Q: What does r2SCAN+D3(BJ) give for a sheet of 4H-SnSe2 (1 layer)?
A: The ionization energy is 6.3 eV.

Q: What does PET-MAD-S 1.6 (machine-learned potential) give for Be2GaTi3 (P-3m1)?
A: The volume is 14 Å³/atom.

Q: What does GGA-PBE give for GeSnO4 (Cmmm)?
A: The highest zone-centre vibration of the computed cell is 744.1 cm⁻¹.

Task: estimate the PBEsol+D3(BJ) result for Mg2CdHg3S6 (Cm, monoclinic).
Answer: mean electron effective mass 0.08 m_e

Task: estimate the GGA-PBEsol result for the (10-10) facet of Sc2In (P63/mmc, hexagonal) (4.3 Å film).
Answer: mean distance to the nearest neighbour 2.918 Å, distance between the film's outermost nuclei 3.076 Å and shortest distance between two atoms 2.828 Å

Task: estimate the r²SCAN result for Ca3As2O8 (R-3m, rhombohedral).
Answer: theoretical band gap 4.8 eV

Task: estimate the r²SCAN result for P substituting for S (next to 3 Re) in MoRe3S4Te4 (R3m) (1 in 8).
Answer: lattice constant a 7.130 Å, lattice constant c 17.91 Å, mean distance from the doped site to its 3 nearest neighbours 2.372 Å and change in volume per atom 0.061 %

Task: estimate the DFT-LDA result for an I_Se center in TeSe (P3221, trigonal) (under +1.6% of biaxial strain in the (0001) plane, 1 in 12).
Answer: theoretical gap between filled and empty levels 0.000 eV

Task: estimate the PBE+D3(BJ) result for TaSnSe4 (P2/m, monoclinic).
Answer: lattice constant a 5.912 Å, lattice constant b 3.625 Å, lattice constant c 6.784 Å, density 7.032 g/cm³, mean distance to the nearest neighbour 2.621 Å and β of the conventional cell 91.30 °

Task: estimate the r²SCAN result for a Zr_Pa center in Pa3Sb4 (I-43d, cubic) (8.33% Zr).
Answer: lattice constant a 9.116 Å, mean distance from the doped site to its 8 nearest neighbours 3.105 Å and change in volume per atom -0.930 %

Task: estimate the HSE result for ordered In0.5Al0.5P0.5As0.5 (P3m1, trigonal).
Answer: theoretical widest gap near the Fermi level 1.581 eV and theoretical gap between filled and empty levels 1.581 eV

Q: What does r²SCAN give for Nb3As3I2Br (Cm, monoclinic) (remark: doubtful: it includes the strain energy of another functional's geometry)?
A: The formation energy is -0.4 eV/atom.

Task: estimate the GGA-PBEsol result for a Sr_Rb center in RbO3Cl (R3m, rhombohedral) (14.3% Sr).
Answer: net spin moment of the cell 1 μB and largest spin moment on one atom 0.072 μB

Q: What does GGA-PBE give for a neutral Ge-on-Si antisite in Mg4SiGe (P4/mmm) (24-atom cell, from the pure elements)?
A: The formation energy is -0.3 eV.

Q: What does vdW-DF-C09 give for the (11-20) facet of nickeline (NiAs) (5.4 Å film)?
A: The density of states within about 0.4 eV of the Fermi level is 0.651 states/eV per atom.

Task: estimate the MACE-MPA-0 (machine-learned potential) result for a neutral Ti vacancy in TiSi (Cmmm) (32-atom cell, Si-rich).
Answer: formation energy 0.1 eV

Q: What does r²SCAN give for Al6Ga2PAs7 (Cm)?
A: The theoretical band gap is 1.8 eV.

Q: What does rev-vdW-DF2 give for NbWS2Te2 (Cm, monoclinic)?
A: The formation energy is -0.6 eV/atom.

Q: What does r²SCAN give for PbSiGe2 (P1)?
A: The lattice constant a is 4.159 Å, the lattice constant b is 7.218 Å and the lattice constant c is 7.321 Å.

Task: estimate the DFT-LDA result for CsTlIBr2 (P4/mmm, tetragonal) (remark: doubtful: the cell and its end members may not have kept one structure).
Answer: energy of mixing from CsTlBr3 and CsTlI3 in the Pm-3m structure 4.010 meV/atom

Task: estimate the MACE-MPA-0 (machine-learned potential) result for a Ti_Nb center (site 2 of 2) in LaYNb2O8 (C2, monoclinic) (1 in 4).
Answer: substitution energy 0.4 eV

Q: What does r²SCAN give for the (001) facet of pyrite-type PtSb2 (Pa-3, cubic) (9.8 Å film) (remark: doubtful: it includes the strain energy of another functional's geometry)?
A: The surface energy is 0.8 J/m2.

Q: What does GGA-PBE give for zinc-blende CdS (F-43m, cubic)?
A: The shear modulus (Hill average) is 16.34 GPa, the Young's modulus (Hill average) is 44.49 GPa, the elastic constant C11 is 66.41 GPa, the elastic constant C12 is 47.35 GPa, the elastic constant C44 is 23.44 GPa and the Poisson's ratio (Hill average) is 0.362.
When CdS (P63mc) is measured, the shear modulus is 15 GPa and the Poisson's ratio is 0.38. When CdS (hexagonal, P63mc) is measured, the Young's modulus is 42 GPa (polycrystal, 293 K).

Task: estimate the r²SCAN result for a Cu_Co center in CoAl7 (P-6m2, hexagonal) (1 in 4).
Answer: density of states within about 0.4 eV of the Fermi level 0.387 states/eV per atom, spin polarisation near the Fermi level -5.80 %, net spin moment of the cell 2.199 μB and largest spin moment on one atom 0.912 μB

Q: What does GGA-PBEsol give for the (11-20) facet of Mg2AsCl (R3m, rhombohedral) (10.9 Å film)?
A: The ionization energy is 4.5 eV.

Q: What does RPBE give for the (001) facet of alpha-PbO2-type GeO2 (Pbcn, orthorhombic) (9.6 Å film)?
A: The electron affinity is 5.0 eV.

Task: estimate the GGA-PBEsol result for an O_i^× center in ordered Mg0.5Hg0.5Se0.5Te0.5 (P3m1, trigonal) (36-atom cell, from the pure elements).
Answer: formation energy -1.5 eV

Task: estimate the HSE06@PBE result for a sheet of HfPtSe4 (C2/m, monoclinic) (2 layers).
Answer: ionization energy 5.6 eV

Task: estimate the SCAN result for a Va_P^× center in Nb2CP MAX phase (32-atom cell).
Answer: density of states within about 0.4 eV of the Fermi level 0.364 states/eV per atom

Q: What does GGA-PBE give for the (10-10) facet of NaHg2 (P6/mmm, hexagonal) (4.5 Å film)?
A: The work function is 3.4 eV.

Task: estimate the HSE06@PBE result for the (110) facet of ordered Ga0.5Al0.5N (P4/mmm, tetragonal) (8.3 Å film).
Answer: theoretical band gap 2.1 eV

Q: What does GGA-PBEsol give for YAlN2 (R-3m, rhombohedral)?
A: The volume is 11 Å³/atom.